DFT results

gaseous [(AlI3)2]⁺, doublet, rearranged, cation of: aluminium triiodide dimer; ωB97X-D3(BJ); Hirshfeld charge on each Al atom 0.26 e; minimum Hirshfeld atomic charge q(I) -0.04 e; maximum Hirshfeld partial charge among the I atoms 0.14 e; Hirshfeld spin density on each aluminum atom 0.01; minimum Hirshfeld spin population on any I atom 0.00; maximum Hirshfeld spin population on a single I atom 0.47